First-principles data

r2SCAN meta-GGA gives the LiSr8 (110) surface in I4/mmm an E_surf of 0.3 J/m².
r2SCAN meta-GGA predicts that the Sc4V23HgGe24 (001) surface in C2 has an E_surf of 1.6 J/m².
r2SCAN meta-GGA predicts that the CaSc5Pd6 (001) surface in P4/mmm has an E_surf of 1.0 J/m².
DFT (PBEsol) gives the TmCuPb (0001) surface in P63mc an E_surf of 1.4 J/m².
r2SCAN meta-GGA predicts that the TiTaN (01-13) surface in P3m1 has an E_surf of 3.0 J/m².
r2SCAN+U predicts that the BaNiTeO6 (11-21) surface in P312 (spin-paired calculation) (remark: may be polar) has an E_surf of 1.1 J/m².
r2SCAN+rVV10 predicts that the K2ZnSiTe4 (110) surface in I-42m has an E_surf of 0.3 J/m².
r2SCAN meta-GGA gives the CeIn3 (100) surface in Pm-3m an E_surf of 0.8 J/m².
r2SCAN meta-GGA predicts that the (310) surface of Sr3Rh4Sn4 in I-43m has an E_surf of 1.1 J/m².
r2SCAN+U predicts that the LiFeO2 (112) surface in P41212 has an E_surf of 1.3 J/m².
r2SCAN meta-GGA predicts that the TiGa2 (001) surface in I41/amd has an E_surf of 1.4 J/m².
r2SCAN meta-GGA predicts that the Y12Ag5In (100) surface in Immm has an E_surf of 1.1 J/m².
r2SCAN meta-GGA gives the (110) surface of Tb2Ni2Sn in P4/mbm (no spin) an E_surf of 1.3 J/m².
r2SCAN+rVV10 gives the (21-31) surface of MgAl5 in P6/mmm (remark: perhaps lowered by a distortion) an E_surf of 0.8 J/m².
r2SCAN meta-GGA predicts that the YFe4Ge2 (130) surface in Pnnm has an E_surf of 1.7 J/m².
r2SCAN+rVV10 predicts that the (110) surface of CuHg2Te3 in Imm2 has an E_surf of 0.4 J/m².